{"formula": "HCl-induced Zr–O bond scission in Zr(OSiH3)2(OH)-OSiH3 (a cluster representing zirconium silicate) in water", "case": "3 extra explicit H2O, [preassociated etchant] = 1 M, via initial coordination of the entering group to the metal", "xc": "LC-ωPBE-D3(BJ)/SMD//B3LYP-D4", "remark": "this method missed its lab check; B3LYP-D4 and ωB97M-V disagree, so the saddle may be misplaced; the metal has fewer neighbors than in many solids, so may react far more easily than its film; the metal may hold too few waters; ωB97M-V's barriers on metals are below measured ones; forms with a further bridge, which can be much lower, were left out", "Gibbs energy barrier at 25 °C (largest rise from the reactants or any minimum reached first) [kJ/mol]": 57.0, "log10 of the Eyring rate per bond in s⁻¹ (25 °C, 1 mol/L of preassociated etchant)": 2.8}
{"formula": "CaF2", "sg": "Fm-3m", "case": "C on F's site", "xc": "DD-RSH-CAM", "remark": "an unsure finite-size correction; the host's gap may be too wide", "transition level above valence band (+5/+3) [eV]": 5.75, "transition level below conduction band (+5/+3) [eV]": 7.59}
{"formula": "glassy Ga2O3", "case": "Ga atom (with a share of the trapped electrons; neighbours O at 1.86, 1.97 and 1.97 Å; nearest metal Ga at 2.62 Å; 1.56 Å from the defect) at an O vacancy (charge 0; the missing O was bonded to 3 Ga; nearest metals Ga at 1.6 Å, Ga at 1.7 Å, Ga at 1.8 Å, Ga at 3.2 Å and Ga at 3.4 Å)", "xc": "r2SCAN ΔSCF", "remark": "not checked against measurements; a learned potential made the glass", "core-level Ga 2p binding-energy shift (relative to its element's mean in the defect-free film) [eV]": -0.55}
{"formula": "splitting of surface-bound MoO2Br2 into adsorbed MoOBr2 and one oxygen adatom on the silicon-terminated (110) face of Mo3Si precovered with 17.7 molybdenum atoms per square nanometer", "case": "lateral cell area: 1.35 nm²", "xc": "harmonic transition-state theory on r2SCAN+rVV10//rev-vdW-DF2", "remark": "the same calculation in rev-vdW-DF2 missed its lab check on clean surfaces' barriers; the barrier may be too high, as the path starts above the reactants' lowest state; may be too fast, as any rise to the separated fragments isn't counted", "log10 of the reaction probability per collision from the gas (300 °C)": 0.0}
{"formula": "InAl3As4", "sg": "P-43m", "case": "Cu on Al's site, an ordered alloy", "xc": "HSE", "remark": "less sure for a partly filled d or f shell; this method missed its lab check", "transition level above valence band (0/-1) [eV]": 0.50, "transition level below conduction band (0/-1) [eV]": 1.66, "transition level above valence band (-1/-2) [eV]": 0.98, "transition level below conduction band (-1/-2) [eV]": 1.17}
{"formula": "a regular Si-O bond near the interface of amorphous SiO2 on β-Ga2O3(-201)", "case": "1.7 Å into the amorphous SiO2 from interface 1, total charge 0, reaction: Si-O + H2 → Si-H + H-O", "xc": "HSE", "remark": "one path at one site in one model; the bonds that change differ from those named; an end point may not be fully relaxed; not checked against measurements", "energy of the final state relative to the neutral site alone and H2 in the gas [eV]": 0.23}
{"formula": "amorphous gallium zinc oxide with an atomic Ga:Zn ratio of 5:1", "case": "O atom (bonded to 2 Ga and 1 Zn; 3.66 Å from the defect) at an O vacancy holding one H (charge -1; as H on metal; the missing O was bonded to 3 Ga; nearest metals Ga at 1.6 Å, Ga at 2.1 Å, Ga at 2.2 Å, Zn at 3.2 Å and Ga at 3.6 Å)", "xc": "r²SCAN", "remark": "not checked against measurements; a learned potential made the glass; metals trap two of the electrons; without the cell's charged background, about 0.2 eV higher per unit of positive charge; with the core hole its sign may differ", "initial-state O 1s binding-energy shift (relative to its element's mean in the defect-free film) [eV]": -0.30, "initial-state O 1s binding-energy shift (relative to the same atom without the defect) [eV]": -0.17}
{"formula": "CH3C adlayer on the Al/Ru-terminated RuAl(110) surface", "case": "lateral cell area: 1.01 nm²", "xc": "rev-vdW-DF2", "remark": "not checked against measurements; a forced packing, past saturation", "mean formation energy per adsorbate (11.8 per nm², against CH4(g) and H2(g)) [eV]": 2.41}
{"formula": "a-In–Ga–Zn–O with cation ratio In:Ga:Zn = 3:2:1", "case": "O atom (bonded to 2 In and 2 Ga; 3.22 Å from the defect) at an O vacancy holding two H (charge 0; as two H on metals; the missing O was bonded to 1 In and 2 Ga; nearest metals Ga at 2.1 Å, In at 2.1 Å, Ga at 2.4 Å, Ga at 3.2 Å and In at 3.7 Å)", "xc": "HSE06 on r2SCAN geometries", "remark": "such values missed their lab check; a learned potential made the glass", "quadrupole coupling C_Q of ¹⁷O [MHz]": 3.65}
{"formula": "SiFCH3* → CH3* + SiF* on Si-terminated Mo5Si3(110)", "xc": "rev-vdW-DF2", "remark": "this method missed its lab check", "activation barrier from the adsorbed reactant [eV]": 1.48}
{"formula": "rhombohedral indium gallium zinc oxide (ZnInGaO4)", "sg": "R3m, #160", "case": "Ir_In center, ordered model, q = 0, defect density 1e20 cm⁻³, orientational average", "xc": "r2SCAN + T-matrix and Boltzmann transport", "remark": "this method missed its lab check; the real, disordered material conducts heat much less well; probably a little high, from the phonon mesh", "reduction of the lattice thermal conductivity at 300 K [%]": 5.1, "added thermal resistivity at 300 K [m K/kW]": 2.3}
{"formula": "the aqueous cleavage of the Ge-O bond of Ge(OGeH3)2(OH)-OGeH3 (a cluster model of GeO2) by acid hydrolysis with H3O⁺", "case": "3 further explicit waters, etchant at 1 mol/L, associative path", "xc": "r2SCAN-D4/SMD//B3LYP-D4", "remark": "this method missed its lab check; probably too high, as the hydronium must stay beside the bond", "Gibbs energy barrier at 25 °C (largest rise from the reactants or any minimum reached first) [kJ/mol]": 39.3, "log10 of the Eyring rate per bond in s⁻¹ (25 °C, 1 mol/L of etchant)": 5.9}
{"formula": "bare α-Al2O3(1-102)", "case": "surface O atom (bonded to H and 3 Al; donating an H bond to S; 0.1 Å above the adsorbate-free surface's top heavy atom) beside reacted EtSH (split into C2H5S (on Al) and H (on O)), coverage 0.82 per nm²", "xc": "r2SCAN+rVV10", "remark": "other products may be lower", "bond length O-H [Å]": 1.02, "shortest bond length O-Al [Å]": 1.85, "longest bond length O-Al [Å]": 2.15, "hydrogen-bond length from H to its acceptor (donated to S) [Å]": 2.04}
{"formula": "tetragonal molybdenum disilicide (MoSi2)", "sg": "I4/mmm, #139", "case": "Bi_Si center", "xc": "RPBE on r2SCAN geometries", "remark": "not checked against measurements; may not be converged with the cell's size", "solution energy (against bulk Bi and bulk Si) [eV]": 3.97}
{"formula": "SrO-ended tetragonal SrTiO3(001) after HBr adsorption at 7.4 per nm² on the bare surface", "case": "reaction HBr(g) → HBr(surface, split or whole), A = 1.21 nm² per surface cell", "xc": "RPBE//r2SCAN+rVV10", "remark": "not checked against measurements; a rebuilt layer, which a real surface needn't reach", "mean reaction energy (from zero up to this coverage) [eV]": -1.58, "mean reaction energy (from 5.0 per nm² up to this coverage) [eV]": -1.21}
{"formula": "C2H4 on chlorinated m-HfO2(-111) with 2.3 on-top and 6.9 bridge-bonded Cl per nm²", "case": "not dissociated, surface concentration 0.76E14 cm-2", "xc": "r2SCAN+rVV10", "remark": "not checked against measurements", "adsorption energy (negative if bound) [eV]": -0.26}